First-principles data

At the PBEsol ΔSCF on r²SCAN+rVV10 geometries level, a surface Ru atom (bonded to 9 Ru, and to Si of the adsorbate; 1.2 Å below the adsorbate-free surface's top heavy atom) beside intact adsorbed SiH2 on Ru(0001)-(2×2) with 0.25 ML of O in hcp sites (coverage 0.99 per nm²) (remark: its lab check passed, but had no case like this; a bond of the surface opens) shows a Ru 3d5/2 core-level binding energy relative to E$_F$ (calibrated against one experimental peak) of 279.66 eV and a Ru 3d5/2 core-level shift with respect to the substrate line of -0.34 eV.